r2SCAN on HSE06 geometries predicts that P on Si's site next to interstitial N in 4H-SiC (P63mc) (4H polytype, charge +1, spin 1/2, on the quasi-cubic site of Si, about C1 symmetry) has an integrated spin density summed over all C sites of 0.82 electrons, an integrated spin density summed over all N sites of 0.07 electrons, an integrated spin density summed over all P sites of 0.01 electrons and an integrated spin density summed over all Si sites of 0.10 electrons.
PBEsol on HSE06 geometries predicts that a C dopant on a Si site (C_Si) in α-quartz silicon(IV) oxide (-1 charge state, S = 1/2, symmetry close to C1) (remark: this charge is never the stable one) has an integrated spin density summed over all C sites of 0.62 electrons, an integrated spin density summed over all O sites of 0.34 electrons and an integrated spin density summed over all Si sites of 0.04 electrons.
HSE gives a vacancy of C next to interstitial H in C (Fd-3m) (charge -1, spin 1, about C3v symmetry) an integrated spin density summed over all C sites of 1.91 electrons and an integrated spin density summed over all H sites of 0.09 electrons.
PBEsol on HSE06 geometries predicts that a complex of a C dopant on a N site and interstitial O (C_N–O_i) in beta-trisilicon tetranitride (charge state 0, total spin 1/2, N site with CN = 3 (avg. N–Si 1.74 Å), point group ≈ Cs) has an integrated spin density summed over all C sites of 0.15 electrons, an integrated spin density summed over all N sites of 0.18 electrons, an integrated spin density summed over all O sites of 0.55 electrons and an integrated spin density summed over all Si sites of 0.12 electrons.